DFT results

Crystal, Space group, Theory, Remark, Energy of formation [eV/atom], expt.
Ag2Ni2Si2O7, Ama2, PBE+U, -, -1.87, -
GeV3C3Sn, Pmm2, rSCAN, -, 0.40, -
CuPt-ordered Ga2PAs, R3m, SevenNet-l3i5 (machine-learned potential), -, -0.38, -
LiAlZr2O6, Pmm2, PBEsol, doubtful: it includes the strain energy of another functional's geometry, -2.89, -
MgAg6P4, P-6m2, r2SCAN, doubtful: it includes the strain energy of another functional's geometry, 0.16, -
cubic double perovskite MgSr2TeO6, -, SevenNet-l3i5 (machine-learned potential), -, -2.30, -
β-quartz GeO2, P6222, RPBE, -, -1.25, GeO2 (phase not stated): formation enthalpy = -538 kJ/mol (298 K)
ordered Sn0.75Ge0.25O, Cm, LAK, doubtful: it includes the strain energy of another functional's geometry, -1.23, -